DFT results

PET-OMAD-S (machine-learned potential) predicts that MgGa<sub>2</sub>SSe<sub>3</sub> in P1 (+1% uniaxial deformation along [001]) has an atomic volume of 24 Å3/atom.